Simulation summary

## MnNiZn6 [P4/mmm], neutral point defect v_Zn (site 1 of 2), 32-atom supercell
r²SCAN+rVV10 results
electronic density of states near the Fermi level (within about 0.4 eV): 0.354 states/eV per atom
DOS spin polarization near E_F: -12.25 %
total spin magnetic moment of the cell: 13.86 Bohr magnetons
largest atomic spin magnetic moment: 3.730 Bohr magnetons

## Nb9S8Se [R3m], dopants on nearby sites
SCAN+rVV10 results
electronic density of states near the Fermi level (within about 0.4 eV): 0.592 states/eV per atom

## AlIn3PSb3 [R3m], point defect Bi_Sb (next to 1 Al and 3 In), 8.33% Bi doping
r2SCAN results
electronic density of states near the Fermi level (within about 0.4 eV): 0.054 states/eV per atom

## MgIn2AlSn2 [Ibam]
r2SCAN results
remark: doubtful
electronic density of states near the Fermi level (within about 0.4 eV): 0.302 states/eV per atom

## C2OZr3 [C2/m], point defect F_O, sublattice concentration 1/6
HSE06 results
electronic density of states near the Fermi level (within about 0.4 eV): 0.217 states/eV per atom

## SiTa2 [I4/mcm]
HSE06 results
electronic density of states near the Fermi level (within about 0.4 eV): 0.414 states/eV per atom

## O2Ti5 [C2/c]
r²SCAN+rVV10 results
electronic density of states near the Fermi level (within about 0.4 eV): 0.599 states/eV per atom

## Al4C8SbTi11 [Aem2], dopants far apart
r2SCAN results
electronic density of states near the Fermi level (within about 0.4 eV): 0.332 states/eV per atom
pair interaction energy (negative = attractive): 0.208 eV